Calculated properties

| Formula | System | Functional | Remark | Result |
|---|---|---|---|---|
| B and La co-doped wurtzite AlN (8.33% and 8.33% of cation sites, respectively) | stress-free, Al40B4La4N48 SQS supercell, one configuration, monodomain | HSE06 | not checked against measurements | elastic constant C11 306 GPa; elastic constant C12 120 GPa; elastic constant C13 119 GPa; elastic constant C33 323 GPa; elastic constant C44 96 GPa |
| polar orthorhombic (Pca21) Hf0.5Zr0.5O2 with Te on 3.12% of the cation sites | zero stress, single Zr16Hf15TeO64 SQS, single domain, axis 1 ∥ long axis, axis 3 ∥ P (fluorite reference) | LDA | not checked against measurements | elastic constant C11 408 GPa; elastic constant C22 397 GPa; elastic constant C33 380 GPa; elastic constant C23 135 GPa; elastic constant C13 131 GPa; elastic constant C12 168 GPa |